DFT results

Al4ZnGeN6 (Cm), neutral Al vacancy (site 1 of 2), 36-atom host supercell by HISS → calculated largest energy gap near the Fermi level 1.843 eV, calculated energy gap between occupied and unoccupied states 1.082 eV, net spin magnetic moment per cell 3 Bohr magnetons, largest on-site spin moment 0.665 Bohr magnetons
MgBa2As2 (Cmc2_1), Cs atom occupying a Ba lattice site (7-fold site), 1/12 substitution by GGA-PBEsol → calculated largest energy gap near the Fermi level 0.910 eV, calculated energy gap between occupied and unoccupied states 0.000 eV
HfSr3Ge2O9 (P-3m1), Se atom occupying an O lattice site (next to 1 Ge and 1 Hf), 1/27 substitution by HSE → calculated largest energy gap near the Fermi level 3.589 eV, calculated energy gap between occupied and unoccupied states 3.589 eV
NbTaLu2O8 (P2) by HSE → calculated largest energy gap near the Fermi level 5.313 eV, calculated energy gap between occupied and unoccupied states 5.313 eV